binary-encounter-Bethe (BEB) theory on Hartree-Fock orbitals with an ωB97M-V threshold gives gaseous Ti(NEt2)2 (name: bis(diethylamido)titanium) (remark: not checked against measurements; Hartree-Fock's electronic state may differ from DFT's) an electron-impact ionization rate coefficient (Maxwellian electrons, kT = 2 eV) of 1.6e-15 m³/s, an electron-impact ionization rate coefficient (Maxwellian electrons, kT = 3 eV) of 8.3e-15 m³/s, an electron-impact ionization rate coefficient (Maxwellian electrons, kT = 5 eV) of 4.4e-14 m³/s and an electron-impact ionization rate coefficient (Maxwellian electrons, kT = 10 eV) of 2.1e-13 m³/s.
binary-encounter-Bethe (BEB) theory on Hartree-Fock orbitals with an ωB97M-V threshold predicts that gaseous GeMe3(NEtMe) (name: (ethylmethylamino)trimethylgermane) (remark: not checked against measurements) has an electron-impact ionization rate coefficient (Maxwellian electrons, kT = 2 eV) of 6.9e-16 m³/s, an electron-impact ionization rate coefficient (Maxwellian electrons, kT = 3 eV) of 4.7e-15 m³/s, an electron-impact ionization rate coefficient (Maxwellian electrons, kT = 5 eV) of 2.9e-14 m³/s and an electron-impact ionization rate coefficient (Maxwellian electrons, kT = 10 eV) of 1.5e-13 m³/s.
binary-encounter-Bethe (BEB) theory on Hartree-Fock orbitals with an ωB97M-V threshold gives gaseous CH2FCl (name: chlorofluoromethane) (remark: not checked against measurements) an electron-impact ionization rate coefficient (Maxwellian electrons, kT = 2 eV) of 7e-17 m³/s, an electron-impact ionization rate coefficient (Maxwellian electrons, kT = 3 eV) of 7.4e-16 m³/s, an electron-impact ionization rate coefficient (Maxwellian electrons, kT = 5 eV) of 5.9e-15 m³/s and an electron-impact ionization rate coefficient (Maxwellian electrons, kT = 10 eV) of 3.6e-14 m³/s.
binary-encounter-Bethe (BEB) theory on Hartree-Fock orbitals with an ωB97M-V threshold gives gaseous WF6 (name: tungsten hexafluoride) (remark: not checked against measurements; Hartree-Fock's electronic state may differ from DFT's) an electron-impact ionization rate coefficient (Maxwellian electrons, kT = 2 eV) of 7.6e-18 m³/s, an electron-impact ionization rate coefficient (Maxwellian electrons, kT = 3 eV) of 1.7e-16 m³/s, an electron-impact ionization rate coefficient (Maxwellian electrons, kT = 5 eV) of 2.7e-15 m³/s and an electron-impact ionization rate coefficient (Maxwellian electrons, kT = 10 eV) of 2.7e-14 m³/s.
binary-encounter-Bethe (BEB) theory on Hartree-Fock orbitals with an ωB97M-V threshold gives gaseous SnH2F2 (name: difluorodihydridotin) (remark: not checked against measurements) an electron-impact ionization rate coefficient (Maxwellian electrons, kT = 2 eV) of 3.5e-17 m³/s, an electron-impact ionization rate coefficient (Maxwellian electrons, kT = 3 eV) of 4.5e-16 m³/s, an electron-impact ionization rate coefficient (Maxwellian electrons, kT = 5 eV) of 4.2e-15 m³/s and an electron-impact ionization rate coefficient (Maxwellian electrons, kT = 10 eV) of 2.9e-14 m³/s.
binary-encounter-Bethe (BEB) theory on Hartree-Fock orbitals with an ωB97M-V threshold gives gaseous Hf(GeH3)Cl3 (name: trichloro(germyl)hafnium) (remark: not checked against measurements; Hartree-Fock's electronic state may differ from DFT's) an electron-impact ionization rate coefficient (Maxwellian electrons, kT = 2 eV) of 3.4e-16 m³/s, an electron-impact ionization rate coefficient (Maxwellian electrons, kT = 3 eV) of 3.2e-15 m³/s, an electron-impact ionization rate coefficient (Maxwellian electrons, kT = 5 eV) of 2.3e-14 m³/s and an electron-impact ionization rate coefficient (Maxwellian electrons, kT = 10 eV) of 1.2e-13 m³/s.
binary-encounter-Bethe (BEB) theory on Hartree-Fock orbitals with an ωB97M-V threshold gives gaseous SiMe3(NH2) (name: aminotrimethylsilane) (remark: not checked against measurements) an electron-impact ionization rate coefficient (Maxwellian electrons, kT = 2 eV) of 2.9e-16 m³/s, an electron-impact ionization rate coefficient (Maxwellian electrons, kT = 3 eV) of 2.5e-15 m³/s, an electron-impact ionization rate coefficient (Maxwellian electrons, kT = 5 eV) of 1.7e-14 m³/s and an electron-impact ionization rate coefficient (Maxwellian electrons, kT = 10 eV) of 9.6e-14 m³/s.
binary-encounter-Bethe (BEB) theory on Hartree-Fock orbitals with an ωB97M-V threshold predicts that gaseous BH2(OtBu) (name: (tert-butoxy)borane) (remark: not checked against measurements) has an electron-impact ionization rate coefficient (Maxwellian electrons, kT = 2 eV) of 1.5e-16 m³/s, an electron-impact ionization rate coefficient (Maxwellian electrons, kT = 3 eV) of 1.6e-15 m³/s, an electron-impact ionization rate coefficient (Maxwellian electrons, kT = 5 eV) of 1.3e-14 m³/s and an electron-impact ionization rate coefficient (Maxwellian electrons, kT = 10 eV) of 8.3e-14 m³/s.
binary-encounter-Bethe (BEB) theory on Hartree-Fock orbitals with an ωB97M-V threshold gives gaseous TaClBr3 (name: tribromochlorotantalum) (remark: not checked against measurements; Hartree-Fock's electronic state may differ from DFT's) an electron-impact ionization rate coefficient (Maxwellian electrons, kT = 2 eV) of 5.6e-16 m³/s, an electron-impact ionization rate coefficient (Maxwellian electrons, kT = 3 eV) of 4.2e-15 m³/s, an electron-impact ionization rate coefficient (Maxwellian electrons, kT = 5 eV) of 2.7e-14 m³/s and an electron-impact ionization rate coefficient (Maxwellian electrons, kT = 10 eV) of 1.4e-13 m³/s.
binary-encounter-Bethe (BEB) theory on Hartree-Fock orbitals with an ωB97M-V threshold predicts that gaseous MoOCl(OtBu) (name: (tert-butoxo)chlorooxomolybdenum) (remark: not checked against measurements; Hartree-Fock's electronic state may differ from DFT's) has an electron-impact ionization rate coefficient (Maxwellian electrons, kT = 2 eV) of 2.8e-16 m³/s, an electron-impact ionization rate coefficient (Maxwellian electrons, kT = 3 eV) of 2.6e-15 m³/s, an electron-impact ionization rate coefficient (Maxwellian electrons, kT = 5 eV) of 2e-14 m³/s and an electron-impact ionization rate coefficient (Maxwellian electrons, kT = 10 eV) of 1.2e-13 m³/s.
binary-encounter-Bethe (BEB) theory on Hartree-Fock orbitals with an ωB97M-V threshold predicts that gaseous Pt(CO)2(NCMe) (name: (acetonitrile)dicarbonylplatinum) (remark: not checked against measurements; Hartree-Fock's electronic state may differ from DFT's) has an electron-impact ionization rate coefficient (Maxwellian electrons, kT = 2 eV) of 8.2e-16 m³/s, an electron-impact ionization rate coefficient (Maxwellian electrons, kT = 3 eV) of 4.9e-15 m³/s, an electron-impact ionization rate coefficient (Maxwellian electrons, kT = 5 eV) of 2.6e-14 m³/s and an electron-impact ionization rate coefficient (Maxwellian electrons, kT = 10 eV) of 1.2e-13 m³/s.
binary-encounter-Bethe (BEB) theory on Hartree-Fock orbitals with an ωB97M-V threshold gives gaseous VO(OH)3 (name: trihydroxooxovanadium) (remark: not checked against measurements; Hartree-Fock's electronic state may differ from DFT's) an electron-impact ionization rate coefficient (Maxwellian electrons, kT = 2 eV) of 5.5e-17 m³/s, an electron-impact ionization rate coefficient (Maxwellian electrons, kT = 3 eV) of 6.9e-16 m³/s, an electron-impact ionization rate coefficient (Maxwellian electrons, kT = 5 eV) of 6.5e-15 m³/s and an electron-impact ionization rate coefficient (Maxwellian electrons, kT = 10 eV) of 4.5e-14 m³/s.
binary-encounter-Bethe (BEB) theory on Hartree-Fock orbitals with an ωB97M-V threshold predicts that gaseous SnMe3Br (name: bromotrimethyltin) (remark: not checked against measurements) has an electron-impact ionization rate coefficient (Maxwellian electrons, kT = 2 eV) of 5.3e-16 m³/s, an electron-impact ionization rate coefficient (Maxwellian electrons, kT = 3 eV) of 4.2e-15 m³/s, an electron-impact ionization rate coefficient (Maxwellian electrons, kT = 5 eV) of 2.6e-14 m³/s and an electron-impact ionization rate coefficient (Maxwellian electrons, kT = 10 eV) of 1.3e-13 m³/s.
binary-encounter-Bethe (BEB) theory on Hartree-Fock orbitals with an ωB97M-V threshold gives gaseous Sn(NMe2)3 (name: tris(dimethylamido)tin) (remark: not checked against measurements) an electron-impact ionization rate coefficient (Maxwellian electrons, kT = 2 eV) of 1.1e-15 m³/s, an electron-impact ionization rate coefficient (Maxwellian electrons, kT = 3 eV) of 6.9e-15 m³/s, an electron-impact ionization rate coefficient (Maxwellian electrons, kT = 5 eV) of 3.9e-14 m³/s and an electron-impact ionization rate coefficient (Maxwellian electrons, kT = 10 eV) of 1.9e-13 m³/s.
binary-encounter-Bethe (BEB) theory on Hartree-Fock orbitals with an ωB97M-V threshold gives gaseous MoCl2 (name: molybdenum dichloride) (remark: not checked against measurements; Hartree-Fock's electronic state may differ from DFT's) an electron-impact ionization rate coefficient (Maxwellian electrons, kT = 2 eV) of 2.9e-16 m³/s, an electron-impact ionization rate coefficient (Maxwellian electrons, kT = 3 eV) of 2.5e-15 m³/s, an electron-impact ionization rate coefficient (Maxwellian electrons, kT = 5 eV) of 1.6e-14 m³/s and an electron-impact ionization rate coefficient (Maxwellian electrons, kT = 10 eV) of 8.2e-14 m³/s.
binary-encounter-Bethe (BEB) theory on Hartree-Fock orbitals with an ωB97M-V threshold predicts that gaseous AlMe(nBu) (name: butyl(methyl)aluminium) (remark: not checked against measurements) has an electron-impact ionization rate coefficient (Maxwellian electrons, kT = 2 eV) of 1.2e-15 m³/s, an electron-impact ionization rate coefficient (Maxwellian electrons, kT = 3 eV) of 6.1e-15 m³/s, an electron-impact ionization rate coefficient (Maxwellian electrons, kT = 5 eV) of 3e-14 m³/s and an electron-impact ionization rate coefficient (Maxwellian electrons, kT = 10 eV) of 1.3e-13 m³/s.
binary-encounter-Bethe (BEB) theory on Hartree-Fock orbitals with an ωB97M-V threshold gives gaseous Rh(C4H6) (name: (butadiene)rhodium) (remark: not checked against measurements; Hartree-Fock's electronic state may differ from DFT's) an electron-impact ionization rate coefficient (Maxwellian electrons, kT = 2 eV) of 1.2e-15 m³/s, an electron-impact ionization rate coefficient (Maxwellian electrons, kT = 3 eV) of 6.2e-15 m³/s, an electron-impact ionization rate coefficient (Maxwellian electrons, kT = 5 eV) of 2.9e-14 m³/s and an electron-impact ionization rate coefficient (Maxwellian electrons, kT = 10 eV) of 1.3e-13 m³/s.
binary-encounter-Bethe (BEB) theory on Hartree-Fock orbitals with an ωB97M-V threshold predicts that gaseous Pt(MeCp)Me2 (name: dimethyl(methylcyclopentadienyl)platinum) (remark: not checked against measurements; Hartree-Fock's electronic state may differ from DFT's) has an electron-impact ionization rate coefficient (Maxwellian electrons, kT = 2 eV) of 9.8e-16 m³/s, an electron-impact ionization rate coefficient (Maxwellian electrons, kT = 3 eV) of 6.2e-15 m³/s, an electron-impact ionization rate coefficient (Maxwellian electrons, kT = 5 eV) of 3.6e-14 m³/s and an electron-impact ionization rate coefficient (Maxwellian electrons, kT = 10 eV) of 1.8e-13 m³/s.
binary-encounter-Bethe (BEB) theory on Hartree-Fock orbitals with an ωB97M-V threshold gives gaseous Cu(acac) (name: (acetylacetonato)copper) (remark: not checked against measurements; its ionization threshold is unsure; Hartree-Fock's electronic state may differ from DFT's) an electron-impact ionization rate coefficient (Maxwellian electrons, kT = 2 eV) of 4.7e-16 m³/s, an electron-impact ionization rate coefficient (Maxwellian electrons, kT = 3 eV) of 3.1e-15 m³/s, an electron-impact ionization rate coefficient (Maxwellian electrons, kT = 5 eV) of 1.8e-14 m³/s and an electron-impact ionization rate coefficient (Maxwellian electrons, kT = 10 eV) of 9.7e-14 m³/s.
binary-encounter-Bethe (BEB) theory on Hartree-Fock orbitals with an ωB97M-V threshold predicts that gaseous SiMeI (name: iodo(methyl)silicon) (remark: not checked against measurements) has an electron-impact ionization rate coefficient (Maxwellian electrons, kT = 2 eV) of 7.4e-16 m³/s, an electron-impact ionization rate coefficient (Maxwellian electrons, kT = 3 eV) of 4.8e-15 m³/s, an electron-impact ionization rate coefficient (Maxwellian electrons, kT = 5 eV) of 2.5e-14 m³/s and an electron-impact ionization rate coefficient (Maxwellian electrons, kT = 10 eV) of 1.1e-13 m³/s.
binary-encounter-Bethe (BEB) theory on Hartree-Fock orbitals with an ωB97M-V threshold predicts that gaseous AlHI2 (name: hydridodiiodoaluminium) (remark: not checked against measurements) has an electron-impact ionization rate coefficient (Maxwellian electrons, kT = 2 eV) of 6.2e-16 m³/s, an electron-impact ionization rate coefficient (Maxwellian electrons, kT = 3 eV) of 4.8e-15 m³/s, an electron-impact ionization rate coefficient (Maxwellian electrons, kT = 5 eV) of 2.8e-14 m³/s and an electron-impact ionization rate coefficient (Maxwellian electrons, kT = 10 eV) of 1.2e-13 m³/s.
binary-encounter-Bethe (BEB) theory on Hartree-Fock orbitals with an ωB97M-V threshold gives gaseous ZrI3 (name: zirconium triiodide) (remark: not checked against measurements; Hartree-Fock's electronic state may differ from DFT's) an electron-impact ionization rate coefficient (Maxwellian electrons, kT = 2 eV) of 1e-15 m³/s, an electron-impact ionization rate coefficient (Maxwellian electrons, kT = 3 eV) of 7.4e-15 m³/s, an electron-impact ionization rate coefficient (Maxwellian electrons, kT = 5 eV) of 4.1e-14 m³/s and an electron-impact ionization rate coefficient (Maxwellian electrons, kT = 10 eV) of 1.8e-13 m³/s.
binary-encounter-Bethe (BEB) theory on Hartree-Fock orbitals with an ωB97M-V threshold gives gaseous WF5(NCO) (name: pentafluoro(isocyanato)tungsten) (remark: not checked against measurements; Hartree-Fock's electronic state may differ from DFT's) an electron-impact ionization rate coefficient (Maxwellian electrons, kT = 2 eV) of 4.2e-17 m³/s, an electron-impact ionization rate coefficient (Maxwellian electrons, kT = 3 eV) of 5.2e-16 m³/s, an electron-impact ionization rate coefficient (Maxwellian electrons, kT = 5 eV) of 5.3e-15 m³/s and an electron-impact ionization rate coefficient (Maxwellian electrons, kT = 10 eV) of 4.3e-14 m³/s.
binary-encounter-Bethe (BEB) theory on Hartree-Fock orbitals with an ωB97M-V threshold gives gaseous BMe2(OiPr) (name: isopropoxydimethylborane) (remark: not checked against measurements) an electron-impact ionization rate coefficient (Maxwellian electrons, kT = 2 eV) of 1.9e-16 m³/s, an electron-impact ionization rate coefficient (Maxwellian electrons, kT = 3 eV) of 2e-15 m³/s, an electron-impact ionization rate coefficient (Maxwellian electrons, kT = 5 eV) of 1.6e-14 m³/s and an electron-impact ionization rate coefficient (Maxwellian electrons, kT = 10 eV) of 1e-13 m³/s.
binary-encounter-Bethe (BEB) theory on Hartree-Fock orbitals with an ωB97M-V threshold predicts that gaseous SnMe3F (name: fluorotrimethyltin) (remark: not checked against measurements) has an electron-impact ionization rate coefficient (Maxwellian electrons, kT = 2 eV) of 2.6e-16 m³/s, an electron-impact ionization rate coefficient (Maxwellian electrons, kT = 3 eV) of 2.2e-15 m³/s, an electron-impact ionization rate coefficient (Maxwellian electrons, kT = 5 eV) of 1.5e-14 m³/s and an electron-impact ionization rate coefficient (Maxwellian electrons, kT = 10 eV) of 8.5e-14 m³/s.
binary-encounter-Bethe (BEB) theory on Hartree-Fock orbitals with an ωB97M-V threshold gives gaseous Ru(OMe) (name: methoxoruthenium) (remark: not checked against measurements; Hartree-Fock's electronic state may differ from DFT's) an electron-impact ionization rate coefficient (Maxwellian electrons, kT = 2 eV) of 5.9e-16 m³/s, an electron-impact ionization rate coefficient (Maxwellian electrons, kT = 3 eV) of 3.6e-15 m³/s, an electron-impact ionization rate coefficient (Maxwellian electrons, kT = 5 eV) of 1.9e-14 m³/s and an electron-impact ionization rate coefficient (Maxwellian electrons, kT = 10 eV) of 8.5e-14 m³/s.
binary-encounter-Bethe (BEB) theory on Hartree-Fock orbitals with an ωB97M-V threshold gives gaseous HfF4(NCMe) (name: (acetonitrile)tetrafluorohafnium) (remark: not checked against measurements; its ionization threshold is unsure; Hartree-Fock's electronic state may differ from DFT's) an electron-impact ionization rate coefficient (Maxwellian electrons, kT = 2 eV) of 3.7e-17 m³/s, an electron-impact ionization rate coefficient (Maxwellian electrons, kT = 3 eV) of 6e-16 m³/s, an electron-impact ionization rate coefficient (Maxwellian electrons, kT = 5 eV) of 6.7e-15 m³/s and an electron-impact ionization rate coefficient (Maxwellian electrons, kT = 10 eV) of 5.3e-14 m³/s.
binary-encounter-Bethe (BEB) theory on Hartree-Fock orbitals with an ωB97M-V threshold gives gaseous InMe2(dmp) (name: (3-dimethylaminopropyl)dimethylindium (DADI)) (remark: not checked against measurements) an electron-impact ionization rate coefficient (Maxwellian electrons, kT = 2 eV) of 8.1e-16 m³/s, an electron-impact ionization rate coefficient (Maxwellian electrons, kT = 3 eV) of 5.6e-15 m³/s, an electron-impact ionization rate coefficient (Maxwellian electrons, kT = 5 eV) of 3.4e-14 m³/s and an electron-impact ionization rate coefficient (Maxwellian electrons, kT = 10 eV) of 1.7e-13 m³/s.
binary-encounter-Bethe (BEB) theory on Hartree-Fock orbitals with an ωB97M-V threshold predicts that gaseous AlH(NHMe) (name: hydrido(methylamido)aluminium) (remark: not checked against measurements) has an electron-impact ionization rate coefficient (Maxwellian electrons, kT = 2 eV) of 6.9e-16 m³/s, an electron-impact ionization rate coefficient (Maxwellian electrons, kT = 3 eV) of 3.7e-15 m³/s, an electron-impact ionization rate coefficient (Maxwellian electrons, kT = 5 eV) of 1.8e-14 m³/s and an electron-impact ionization rate coefficient (Maxwellian electrons, kT = 10 eV) of 7.6e-14 m³/s.
binary-encounter-Bethe (BEB) theory on Hartree-Fock orbitals with an ωB97M-V threshold gives gaseous Rh(allyl)(CO)2 (name: (allyl)dicarbonylrhodium) (remark: not checked against measurements; Hartree-Fock's electronic state may differ from DFT's) an electron-impact ionization rate coefficient (Maxwellian electrons, kT = 2 eV) of 8.7e-16 m³/s, an electron-impact ionization rate coefficient (Maxwellian electrons, kT = 3 eV) of 5.1e-15 m³/s, an electron-impact ionization rate coefficient (Maxwellian electrons, kT = 5 eV) of 2.7e-14 m³/s and an electron-impact ionization rate coefficient (Maxwellian electrons, kT = 10 eV) of 1.3e-13 m³/s.
binary-encounter-Bethe (BEB) theory on Hartree-Fock orbitals with an ωB97M-V threshold predicts that gaseous Se(OH)(OEt) (name: ethoxo(hydroxo)selenium) (remark: not checked against measurements) has an electron-impact ionization rate coefficient (Maxwellian electrons, kT = 2 eV) of 3.6e-16 m³/s, an electron-impact ionization rate coefficient (Maxwellian electrons, kT = 3 eV) of 2.5e-15 m³/s, an electron-impact ionization rate coefficient (Maxwellian electrons, kT = 5 eV) of 1.5e-14 m³/s and an electron-impact ionization rate coefficient (Maxwellian electrons, kT = 10 eV) of 7.9e-14 m³/s.
binary-encounter-Bethe (BEB) theory on Hartree-Fock orbitals with an ωB97M-V threshold predicts that gaseous InMe2(SH) (name: dimethyl(sulfanyl)indium) (remark: not checked against measurements) has an electron-impact ionization rate coefficient (Maxwellian electrons, kT = 2 eV) of 5.2e-16 m³/s, an electron-impact ionization rate coefficient (Maxwellian electrons, kT = 3 eV) of 3.8e-15 m³/s, an electron-impact ionization rate coefficient (Maxwellian electrons, kT = 5 eV) of 2.2e-14 m³/s and an electron-impact ionization rate coefficient (Maxwellian electrons, kT = 10 eV) of 1.1e-13 m³/s.